Simulation summary

| compound | system | theory | remark | electric quadrupole coupling constant C_Q of the O-17 nucleus [MHz] |
|---|---|---|---|---|
| low-density amorphous InGaZnO₄ (5.24 g/cm³) | O atom (bonded to 2 In and 1 Zn at 1.97 to 2.10 Å), pristine, quenched model 4 | LAK on r2SCAN geometries | such values missed their lab check; a learned potential made the glass; the sign means little, as η is near 1 | 4.26 |